Computed values

We ran PET-OMAD-S (machine-learned potential) on cubic LiAgS in F-43m and found that its wavenumber of the lowest-lying optical phonon at the Brillouin zone centre (negative if imaginary) is 152.9 cm⁻¹.
When cubic Ti6PtGa in Pm-3 is calculated with PET-MAD-S 1.6 (machine-learned potential), the wavenumber of the lowest-lying optical phonon at the Brillouin zone centre (negative if imaginary) is 117.3 cm⁻¹.
We ran MACE-MPA-0 (machine-learned potential) on orthorhombic Al2PSbO8 in Cmmm and found that its wavenumber of the lowest-lying optical phonon at the Brillouin zone centre (negative if imaginary) is 178.4 cm⁻¹.
When CuZr2Sb3 in P-4m2 is calculated with HSE06, the wavenumber of the lowest-lying optical phonon at the Brillouin zone centre (negative if imaginary) is 72.37 cm⁻¹.
When triclinic Ag2Zn2AlGaTe6 in P1 (3 GPa) is calculated with PBEsol, the wavenumber of the lowest-lying optical phonon at the Brillouin zone centre (negative if imaginary) is 24.59 cm⁻¹.
When hexagonal KScTe2 in P6_3/mmc (in the RbScTe2 lattice) is calculated with r2SCAN, the wavenumber of the lowest-lying optical phonon at the Brillouin zone centre (negative if imaginary) is 26.21 cm⁻¹, the average electronic part of the relative permittivity is 6.859 and the polarization-averaged long-wavelength refractive index is 2.619.
We ran SevenNet-l3i5 (machine-learned potential) on tetragonal Al2GeS in I-42d and found that its wavenumber of the lowest-lying optical phonon at the Brillouin zone centre (negative if imaginary) is 87.24 cm⁻¹.
When In4Ga3As7 in R3m is calculated with r2SCAN, the wavenumber of the lowest-lying optical phonon at the Brillouin zone centre (negative if imaginary) is 27.73 cm⁻¹, the isotropic average of the lattice thermal conductivity tensor at room temperature is 14.45 W/m·K, the phonon thermal conductivity perpendicular to the c-axis at room temperature is 15.71 W/m·K, the κL along the c axis at room temperature is 11.91 W/m·K and the average κL at room temperature (isotopically pure) is 14.53 W/m·K.
We ran PBEsol on rhombohedral NiSn2 in R-3m (in the AuSn2 lattice) and found that its wavenumber of the lowest-lying optical phonon at the Brillouin zone centre (negative if imaginary) is 47.25 cm⁻¹.
We ran MACE-MPA-0 (machine-learned potential) on orthorhombic TiMo in Imma and found that its wavenumber of the lowest-lying optical phonon at the Brillouin zone centre (negative if imaginary) is 166.3 cm⁻¹.
We ran r2SCAN on tetragonal MgCu2SnS4 in P-42m and found that its wavenumber of the lowest-lying optical phonon at the Brillouin zone centre (negative if imaginary) is 65.17 cm⁻¹, its isotropic average of the lattice thermal conductivity tensor at room temperature is 6.103 W/m·K, its phonon thermal conductivity perpendicular to the c-axis at room temperature is 6.393 W/m·K, its κL along the c axis at room temperature is 5.524 W/m·K and its average κL at room temperature (isotopically pure) is 6.157 W/m·K.
We ran PBEsol on monoclinic BaSrPtBr in P2_1/m (in the BaSrPtI lattice) and found that its wavenumber of the lowest-lying optical phonon at the Brillouin zone centre (negative if imaginary) is 33.43 cm⁻¹.
We ran LDA on alpha-MgCl2 in R-3m and found that its wavenumber of the lowest-lying optical phonon at the Brillouin zone centre (negative if imaginary) is 164.3 cm⁻¹.
When MgMnC2O6 in R-3 is calculated with PBEsol, the wavenumber of the lowest-lying optical phonon at the Brillouin zone centre (negative if imaginary) is 170.9 cm⁻¹.
When cubic ZrRhSb in F-43m is calculated with PBEsol, the wavenumber of the lowest-lying optical phonon at the Brillouin zone centre (negative if imaginary) is 186.7 cm⁻¹, the isotropic average of the lattice thermal conductivity tensor at room temperature is 19.84 W/m·K and the average κL at room temperature (isotopically pure) is 20.58 W/m·K.
We ran CHGNet 0.3.0 (machine-learned potential) on VIrSb in F-43m (at 2.5 GPa) and found that its wavenumber of the lowest-lying optical phonon at the Brillouin zone centre (negative if imaginary) is 90.76 cm⁻¹.
When monoclinic CsRb2Ir3O6 in Cm is calculated with MACE-MPA-0 (machine-learned potential), the wavenumber of the lowest-lying optical phonon at the Brillouin zone centre (negative if imaginary) is 48.04 cm⁻¹.
When CaZn2Al2 in P4/nmm is calculated with HSE06, the wavenumber of the lowest-lying optical phonon at the Brillouin zone centre (negative if imaginary) is 79.36 cm⁻¹.
We ran r2SCAN on SnSi2 in I41/amd and found that its wavenumber of the lowest-lying optical phonon at the Brillouin zone centre (negative if imaginary) is 77.09 cm⁻¹, its isotropic average of the lattice thermal conductivity tensor at room temperature is 46.32 W/m·K, its phonon thermal conductivity perpendicular to the c-axis at room temperature is 53.48 W/m·K, its κL along the c axis at room temperature is 32.00 W/m·K and its average κL at room temperature (isotopically pure) is 54.18 W/m·K.
When rhombohedral Lu2CCl2 in R-3m (1.5 GPa) is calculated with HSE06+D3(BJ), the wavenumber of the lowest-lying optical phonon at the Brillouin zone centre (negative if imaginary) is 97.19 cm⁻¹.
When rhombohedral Rb3TaSeTe3 in R3m (in the K3TaSeTe3 lattice) is calculated with PBEsol, the wavenumber of the lowest-lying optical phonon at the Brillouin zone centre (negative if imaginary) is 36.94 cm⁻¹, the average electronic part of the relative permittivity is 5.430 and the polarization-averaged long-wavelength refractive index is 2.330.
When LiAg2In3O6 in C2/m is calculated with MACE-MPA-0 (machine-learned potential), the wavenumber of the lowest-lying optical phonon at the Brillouin zone centre (negative if imaginary) is 53.81 cm⁻¹.
When tetragonal Zr4AuCu in I422 is calculated with PBEsol, the wavenumber of the lowest-lying optical phonon at the Brillouin zone centre (negative if imaginary) is 84.95 cm⁻¹.
When Al2AsPSe8 in C2 is calculated with SevenNet-0+D3(BJ) (machine-learned potential), the wavenumber of the lowest-lying optical phonon at the Brillouin zone centre (negative if imaginary) is 40.82 cm⁻¹.